| Crystal | Symmetry | System | Functional | Remark | Energy difference ΔE with respect to the R3m ordered configuration [meV atom⁻¹] |
|---|---|---|---|---|---|
| Bi3InS6 | R-3m | R-3m order with 0% unlike pairs | PET-OMat-S+D3(BJ) (machine-learned potential) | - | 4.268 |
| SrLaAsSe | P21/m | - | RPA@r2SCAN | - | 1.929 |
| ZrPtNi3Pd | Cc, No. 9 | - | HSE | doubtful: it includes the strain energy of another functional's geometry | -2.590 |
| Rb4BeAsP | P1, No. 1 | - | optB88-vdW | doubtful: it includes the strain energy of another functional's geometry | 0.243 |
| Mo2RuNiSi2 | F-43m, No. 216 | - | SOGGA11 | doubtful: it includes the strain energy of another functional's geometry | -2.010 |
| WMoO6 | P3m1 | P3m1 order with 33% unlike pairs | PET-OMAD-S (machine-learned potential) | - | -0.261 |
| RaSrSTe | P21/m, No. 11 | Pm ordering, 50% unlike pairs | HSE | - | -2.551 |
| ordered Hg0.5Zn0.5Se | Cm, No. 8 | Pm ordering, 50% unlike pairs | Stillinger-Weber (force field) | - | 0.013 |
| Rb3TaSeTe3 | Cmc21, No. 36 | Cm ordering, 40% unlike pairs | GGA-PBEsol | doubtful: the cells may differ in a second way, such as a distortion that only some of them made, so their differences needn't come from the stated change | -1.861 |
| Ga3AlN3P | Ima2 | - | GGA-PBEsol | - | 17.43 |
| Be3ZnTe3S | R3m, No. 160 | Cm ordering, 50% unlike pairs | r²SCAN | - | 0.001 |